First-principles data

cubic cadmium(II) telluride, Va_{Cd}-Va_{Te} associate, in its lowest form at each charge by r2SCAN meta-GGA (remark: not checked against measurements) → relaxation volume (charge 0) -4.4 Å³, slope of the formation energy with tensile biaxial strain in the (001) plane (charge 0) 7 meV/%, slope of the formation energy with tensile strain under uniaxial stress along [110] (charge 0, minimum over orientations) -1 meV/%, slope of the formation energy with tensile strain under uniaxial stress along [110] (charge 0, maximum over orientations) 8 meV/%
elemental silicon-I, Au_{Si}-Te_{Si} associate, in its lowest form at each charge by DD-r²SCAN → relaxation volume (charge -1, Fermi level at the valence band top) 15.9 Å³, relaxation volume (charge -1, Fermi level at the conduction band bottom) 18.6 Å³, slope of the formation energy with tensile biaxial strain in the (001) plane (charge -1, Fermi level at the valence band top) -124 meV/%, slope of the formation energy with tensile strain under uniaxial stress along [110] (charge -1, Fermi level at the valence band top, minimum over orientations) -64 meV/%, slope of the formation energy with tensile strain under uniaxial stress along [110] (charge -1, Fermi level at the valence band top, maximum over orientations) -53 meV/%